{"compound": "NaGaSe2", "space_group": "I4/mcm", "system": "(110) surface", "method": "r2SCAN+rVV10", "VBM depth below vacuum [eV]": 4.2}
{"compound": "STeZn2(010) surface", "space_group": "Cm", "method": "DFT (r2SCAN)", "VBM depth below vacuum [eV]": 5.8}
{"compound": "CaMgS2(10-14) surface", "space_group": "R-3m", "method": "DFT (r2SCAN)", "VBM depth below vacuum [eV]": 5.3}
{"compound": "trinickel bis(arsenate) (Ni3(AsO4)2)", "space_group": "Cmce", "system": "(131) surface plane", "method": "r2SCAN+U", "VBM depth below vacuum [eV]": 6.9}
{"compound": "rocksaline MgMoN2(10-10) surface", "method": "DFT (r2SCAN)", "VBM depth below vacuum [eV]": 3.4}
{"compound": "indium trifluoride (InF3)", "space_group": "R-3c", "system": "(11-23) surface plane", "method": "DFT (r2SCAN)", "VBM depth below vacuum [eV]": 9.0}
{"compound": "2H-gallium monophosphide(10-10) surface", "method": "DFT (r2SCAN)", "VBM depth below vacuum [eV]": 5.4, "experimental value": "GaP (F-43m): ionisation energy 6.01 eV"}
{"compound": "O9Re2V(001) surface", "space_group": "P4/ncc", "method": "r2SCAN+rVV10", "VBM depth below vacuum [eV]": 6.8}
{"compound": "Cs2BeO2", "space_group": "P21/c", "system": "(011) surface", "method": "DFT (r2SCAN)", "VBM depth below vacuum [eV]": 2.5}
{"compound": "AlFO3Sr2(001) surface", "space_group": "P4/nmm", "method": "DFT (r2SCAN)", "VBM depth below vacuum [eV]": 3.6}
{"compound": "Ge4As2Te7", "space_group": "R-3m", "system": "(0001) surface", "method": "r2SCAN+rVV10", "VBM depth below vacuum [eV]": 4.5}
{"compound": "Si(PO4)(OH)", "space_group": "P21/c", "system": "(11-1) surface", "method": "r2SCAN+rVV10", "VBM depth below vacuum [eV]": 7.3}
{"compound": "CdHgO2(11-1) surface", "space_group": "C2/m", "method": "r2SCAN+rVV10", "VBM depth below vacuum [eV]": 5.5}
{"compound": "TlSeS", "space_group": "C2/c", "system": "(100) surface", "method": "r2SCAN+rVV10", "VBM depth below vacuum [eV]": 5.0}
{"compound": "NaAlP", "space_group": "C2/m", "system": "(001) surface", "method": "DFT (r2SCAN)", "VBM depth below vacuum [eV]": 2.5}
{"compound": "SrAl2Sb2O7", "space_group": "R-3", "system": "(0001) surface", "method": "DFT (r2SCAN)", "VBM depth below vacuum [eV]": 5.1}
{"compound": "F6Mn2Sr(10-11) surface", "space_group": "P-31m", "method": "r2SCAN+U", "VBM depth below vacuum [eV]": 5.7}
{"compound": "ClTe(001) surface", "space_group": "C2/m", "method": "r2SCAN+rVV10", "VBM depth below vacuum [eV]": 6.8}
{"compound": "SrBr2", "space_group": "Pnma", "system": "(100) surface", "method": "DFT (r2SCAN)", "VBM depth below vacuum [eV]": 7.1}
{"compound": "N3TaZr(110) surface", "space_group": "Pnma", "method": "DFT (r2SCAN)", "VBM depth below vacuum [eV]": 6.0}
{"compound": "half-Heusler LiMgSb(110) surface", "space_group": "F-43m", "method": "DFT (r2SCAN)", "VBM depth below vacuum [eV]": 5.3}
{"compound": "BeNa2Se2(010) surface", "space_group": "Ibam", "method": "DFT (r2SCAN)", "VBM depth below vacuum [eV]": 4.5}
{"compound": "alpha-RbN3", "space_group": "I4/mcm", "system": "(112) surface", "method": "r2SCAN+rVV10", "VBM depth below vacuum [eV]": 4.8}
{"compound": "AgPS3(110) surface", "space_group": "C2/m", "method": "r2SCAN+rVV10", "VBM depth below vacuum [eV]": 6.0}